Calculated properties

When the reaction Ir(EtCp)(cod)* → Ir(cyclo[C(CHCH3)CHCHCHCH])(cod)* + H* on Ir(111) precovered with 1.2 (EtCp) per nm² (1.61 nm² cell, cod: 1,5-cyclooctadiene) is calculated with harmonic transition-state theory on RPBE//rev-vdW-DF2 (remark: the barrier may be too high, as the path starts above the reactants' lowest state; any barrier to entering the layer is left out; may be too fast, as any rise to the separated fragments isn't counted), the log10(s_r) at 300 °C, with s_r the reactive sticking coefficient without blocking by the layer is -21.9. We ran transition-state theory on r²SCAN+rVV10 on the reaction benzotriazole → C6H4N3* + H* (by N-H scission, opening one of the surface's Si-O bonds) on a-SiO₂ (4.1 OH/nm²) (1.45 nm² surface unit cell, gas-phase pressure of 10 Pa) (remark: this method missed its lab check on sticking probabilities; one patch of a glass that a learned potential made; the slab has a lower form; with estimated vibrations) and found that its log10(A / s⁻¹) for the reaction from the adsorbed state at 250 °C is 12.7 and its log k (base 10, k in s⁻¹) for the surface reaction from the adsorbed state at 250 °C is -4.4. When the complex formed by a Si-on-N antisite defect and a vacancy on the N sublattice in beta-N₄Si₃ (charge +2, on the N site with 3 Si at 1.73 to 1.74 Å and the N site with 3 Si at 1.73 Å, atom: Si with 1 N at 1.91 Å and 3 Si at 2.18 to 2.19 Å, part of the defect) is calculated with r²SCAN (remark: leaves out electrons in basins with no nucleus), the Si Bader charge q (ground state) is 1.76 e and the Si Bader charge variation ΔQ with respect to the perfect lattice is -1.32 e. When the reaction Zr-O + H2O → Zr-OH + H-O of one molecule with one Zr-O bond in amorphous ZrO2 (at one 1.99 Å bond picked for a low transition state, with the attacked Zr bonded to 6 O, and the leaving O to 2 Zr at an angle of 119° to the bond) is calculated with PBE0-D3(BJ) on r²SCAN+rVV10 geometries (remark: a learned potential made the glass), the calculated Γ-point band gap of the cell before the molecule is introduced is 6.01 eV and the calculated Γ–Γ gap of the periodic cell at the reactant-complex geometry is 5.80 eV. We ran RPBE//rev-vdW-DF2 on the reaction Al(CH3)2Br* → Al(CH3)2* + Br* on Al/Sc-terminated Al3Sc(111) (remark: this method puts whole depositions too far uphill) and found that its reaction energy with each species adsorbed separately is -0.17 eV. When C substituting for Zn in OZn (Δμ_i = 0 for all elements, relative to the elemental phases) is calculated with rev-vdW-DF2 with HSE06 band edges (remark: not checked against measurements), the defect formation energy at mid-gap is 1.95 eV and the most stable charge state with the Fermi level at midgap is 2 e. When N on O's site in amorphous In-Ga-Zn oxide (In:Ga:Zn = 2:1:1) (at an O site originally bonded to Zn at 1.94 Å, In at 2.12 Å, In at 2.14 Å, In at 2.19 Å, Fermi level at the conduction band minimum, against ½N2 and ½O2) is calculated with HISS (remark: a learned potential made the glass; not checked against measurements, and a related check on crystals missed; a single hole may be bound too weakly; one site in one model), the defect formation energy, q = 0 is 5.31 eV. We ran r²SCAN on F_i at the 90° C-core Shockley partial in the basal plane of CSi in P6₃mc (4H polytype, Burgers vector 1/3⟨1-100⟩, line along ⟨11-20⟩, glide plane (0001), core structure: glide set, with the single-period reconstruction, one defect per 12.3 Å of line) (remark: not checked against measurements) and found that its Fermi level above the bulk VBM at which the defect at the core changes between charge states +3 and +2 is 0.73 eV, its Fermi level above the bulk VBM at which the defect at the core changes between charge states +2 and +1 is 1.32 eV, its Fermi level above the bulk VBM at which the defect at the core changes between charge states +1 and -1 is 1.60 eV and its Fermi level above the bulk VBM at which the defect in the bulk changes between charge states +1 and -1 is 0.52 eV. When acetic acid adsorbed on Si(100)-(2×1), with one F on each dimer atom (non-dissociative adsorption, θ = 0.85 nm⁻²) is calculated with RPBE-D3//r²SCAN+rVV10 (remark: not checked against measurements; at best metastable, as a reacted form is lower in r2SCAN+rVV10), the E_ad (negative values indicate attraction to the surface) is -0.51 eV. We ran rev-vdW-DF2 on trisilylamine adsorbed on Ru(0001), with a quarter layer of O in hcp hollows (2×2) (coverage 0.99 per nm², intact) (remark: at best metastable, as a reacted form is lower in r2SCAN+rVV10) and found that its shortest H_ads–Ru_surf bond distance is 1.86 angstrom. When an O atom (bonded to 1 In, 1 Ga and 1 Zn; 3.13 Å from the defect) at an O vacancy (charge +2; the missing O was bonded to 2 Ga and 1 Zn; nearest metals Ga at 2.1 Å, Ga at 2.7 Å, Zn at 2.7 Å, Ga at 3.4 Å and Zn at 3.9 Å) in a-InGaZnO₄ (cooling rate 270 K/ps) is calculated with HSE06 on r²SCAN geometries (remark: such values missed their lab check; a learned potential made the glass), the C_Q (e²qQ/h) of ¹⁷O is 4.78 MHz. We ran r²SCAN+rVV10//rev-vdW-DF2 on the reaction Ta(NH)Cl4* → Ta(NH)Cl3* + Cl* on N-terminated ε-TaN(10-11) (remark: the same calculation in rev-vdW-DF2 missed its lab check; a bond is so stretched that an adsorbate may be little more than its pieces; the path may not begin at the reactant's pose) and found that its activation energy (E_a) relative to the adsorbed reactant state is 0.06 eV. When the Σ19 (116)[11̄0] symmetric tilt grain boundary in CsCl-type RhAl is calculated with RPBE (remark: not checked against measurements), the work of separation is 3.22 J m-2. We ran r²SCAN + T-matrix and Boltzmann transport on Mg substituting for Ga in α-Ga₂O₃ (1×10²⁰ cm⁻³ of defects in the -1 charge state, neglecting phonon-carrier scattering) (remark: this method missed its lab check on dopants that give free carriers; the defect's scattering is probably a little low) and found that its in-plane (⊥ c) lattice thermal conductivity at 300 K is 15.5 W/(m·K) and its c-axis lattice thermal conductivity κ_L at 300 K is 16.4 W/(m·K). We ran ωB97M-V//PBE0-D3(BJ) on the gas-phase reaction GeMe3(StBu) → GeMe3(SH) + Me2C=CH2 (remark: not checked against measurements) and found that its molar enthalpy of reaction, Δ_rH_m, at 298 K is 67.0 kJ mol⁻¹, its Gibbs energy change on reaction at 298 K and 1 bar is 10 kJ mol⁻¹, its Gibbs energy change on reaction at 500 K and 1 bar is -30 kJ mol⁻¹ and its Gibbs energy change on reaction at 700 K and 1 bar is -70 kJ mol⁻¹. We ran r²SCAN + Boltzmann transport with electron-phonon scattering on D022-Ga₃Ti (remark: this method missed its lab check on Hall coefficients for a constant mean free path) and found that its weak-field ordinary Hall coefficient at 295 K with the magnetic field along the a axis is -0.141 ×10⁻¹⁰ m³/C, its 295 K low-field ordinary Hall coefficient (B along c, electrons negative, holes positive) is 1.84 ×10⁻¹⁰ m³/C, its orientationally averaged weak-field ordinary Hall coefficient at 295 K is 0.518 ×10⁻¹⁰ m³/C and its phonon-limited μ_H at 295 K (from directional averages) is 4.4 cm²/Vs. We ran rev-vdW-DF2 on r²SCAN+rVV10 geometries on the reaction Si-OH + HF → Si-F + H2O of one molecule with one Si-OH bond in amorphous SiO2 with one OH group to six Si (modelled as Si36O75H6) (at one 1.61 Å bond picked as typical, with the attacked Si bonded to 4 O, and the leaving O to 1 H and 1 Si at an angle of 124° to the bond) (remark: the same calculation in r2SCAN+rVV10 missed its lab check on reaction energies; the glass is a bond-switching model) and found that its final-state energy relative to the free reactant molecule and pristine glass (by-product in the gas phase, negative if exoergic) is -0.23 eV. We ran rev-vdW-DF2 on the reaction CHC(O)CH2O* + O* → CHC(O)CHO* + OH* on Cu(111) and found that its length of the breaking C-H bond in the transition state is 1.31 angstrom, its r(H···O) of the newly forming bond in the transition structure is 1.33 angstrom, its magnitude of the TS imaginary frequency with the slab atoms held fixed is 1308 cm-1, its net adsorbate charge at the transition state from Bader analysis is -1.95 e and its ZPE difference between transition state and initial state is -0.18 eV. We ran r²SCAN+rVV10 on the reaction N-H* + HfCp(NMe2)3 → N-Hf(NMe2)3* + CpH (HfCp(NMe2)3 = (cyclopentadienyl)tris(dimethylamido)hafnium) on AlN(0001) with a mixed 3:1 NH₂:NH₃ termination, one group on every top Al atom (simulation cell cross-section 1.00 nm²) (remark: other bonds change too; the polar slab has an unscreened field) and found that its length of the Hf-N bond created by the reaction, measured in the product is 2.10 angstrom. When the Si-Si bond-breaking attack of NH₂O⁻(aq) on the SiH(SiH₃)₂-SiH₃ cluster model of silicon (extra explicit waters: 3, etchant: 1 M, mechanism: associative) is calculated with ωB97M-V/SMD//B3LYP-D4 (remark: this method missed its lab check; no saddle was found, so a constrained structure stands in for it), the electronic energy change from the separated reactants to the second transition state, in which the Si–Si bond is cleaved is 0.7 kJ mol⁻¹. We ran ωB97M-V without VV10//ωB97X-D3(BJ) on gaseous ZnMe2(OMe2) (name: (dimethyl ether)dimethylzinc) (remark: not checked against measurements) and found that its static electronic polarizability (α_xx + α_yy + α_zz)/3 is 12.8 Å³. We ran scalar-relativistic ωB97M-V on an isolated pair of neutral Fe and Pd atoms (lowest electronic state found, relative to the separate atoms) (remark: not checked against measurements) and found that its interaction energy ΔE_int at 0.7 Å is 554.6 eV, its interaction energy ΔE_int at 0.8 Å is 318.1 eV, its interaction energy ΔE_int at 0.9 Å is 190.3 eV, its interaction energy ΔE_int at 1 Å is 116.8 eV, its interaction energy ΔE_int at 1.1 Å is 72.96 eV and its interaction energy ΔE_int at 1.2 Å is 45.96 eV. When Pca2₁ Hf₀.₅Zr₀.₅O₂ with 6.25% Ce on the cation sites ((111) film, +2% biaxial strain, Hf₁₅Zr₁₅Ce₂O₆₄ SQS cell, homogeneous polarization switching with polar and spacer layers interchanged) is calculated with r²SCAN+rVV10 (remark: not checked against measurements), the energy offset of the reversed-polarization state from the starting state, without dopant migration is 0.3 meV per formula unit, the P_sp (half the switching charge along c) is 46.4 μC cm⁻² and the P_s (⊥ film plane) is 26.4 μC cm⁻². We ran HISS + one-dimensional multiphonon theory with HSE06 coupling on the Sb–vacancy pair in Ge (total spin moment of 2 μB in the -1 charge state and 1 μB in the -2 charge state) (remark: the spin is unsure; from an extrapolated curve; such values missed their lab check badly, and real capture can be far faster) and found that its electron-capture cross section of the -1 charge state at 300 K, direct multiphonon process is 1.9e-19 cm².